Crystal  Space group  Functional  Surface energy γ [J/m²]
As4Cl6Cs3F7O(111) surface  P1  r2SCAN  0.07
Se2Te7(100) surface  P2/c  r2SCAN  0.13